First-principles data

vacancy-ordered double perovskite Cl6PtRb2 in Fm-3m, no. 225, +1% biaxial strain in the (001) plane, other dimensions held by DFT (r2SCAN) -> average nearest-neighbor distance 2.607 Å, minimum distance from Pt to its nearest neighbors 2.336 Å, longest Pt bond length in the first coordination shell 2.337 Å
Au4B in R-3m, no. 166, -2.4% biaxial strain in the (0001) plane, other dimensions held by DFT (r2SCAN) -> average nearest-neighbor distance 2.318 Å, minimum distance from B to its nearest neighbors 2.192 Å, longest B bond length in the first coordination shell 2.211 Å
TlNO2 in P3121, +2.4% biaxial strain in the (0001) plane, other dimensions held by hybrid DFT (HSE06) -> average nearest-neighbor distance 1.667 Å, minimum distance from Tl to its nearest neighbors 2.913 Å, longest Tl bond length in the first coordination shell 3.394 Å
Y2Zn17 in R-3m, no. 166, +2.4% biaxial strain in the (0001) plane, other dimensions held by DFT (r2SCAN) -> average nearest-neighbor distance 2.621 Å, minimum distance from Zn to its nearest neighbors 2.557 Å, longest Zn bond length in the first coordination shell 3.219 Å
ordered Sc4Pt2CuZn0.5Cd0.5 in P2/m, no. 10, -2.4% biaxial strain in the (001) plane, other dimensions held by DFT (r2SCAN) -> average nearest-neighbor distance 2.751 Å, minimum distance from Pt to its nearest neighbors 2.735 Å, longest Pt bond length in the first coordination shell 3.291 Å
HfTi5Ga4 in P4/m, on the lattice of HfTi5Si4 by DFT (r2SCAN) -> average nearest-neighbor distance 2.523 Å, average nearest-neighbor distance at the 9-coordinate Ga site 2.620 Å
2H-MoTe2, +1.5% shear strain between [11-20] and [0001] by r²SCAN+rVV10 -> average nearest-neighbor distance 2.719 Å, minimum distance from Mo to its nearest neighbors 2.719 Å, longest Mo bond length in the first coordination shell 2.722 Å
Br2Sn in P-3m1, no. 164, on the lattice of GeBr2 by rev-vdW-DF2 -> average nearest-neighbor distance 2.948 Å, average nearest-neighbor distance at the 6-coordinate Sn site 2.948 Å
NbV2S2Se4 in P3m1, spins alternating (11-20) planes by rev-vdW-DF2 -> average nearest-neighbor distance 2.481 Å
BrCoO6Rb in P312, no. 149, on the lattice of RbCoO6I by DFT (r2SCAN) -> average nearest-neighbor distance 1.954 Å, average nearest-neighbor distance at the 6-coordinate Br site 1.827 Å
In4Al3N2P5 in R3m, on the lattice of In4Al3N2As5 by DFT (r2SCAN) -> average nearest-neighbor distance 2.346 Å, average nearest-neighbor distance at the 4-coordinate P site 2.497 Å
Ir4Nb3Ru5 in Pmmm, no. 47, on the lattice of Nb3Ru5Co4 by DFT (r2SCAN) -> average nearest-neighbor distance 2.649 Å, average nearest-neighbor distance at the 12-coordinate Ir site 2.662 Å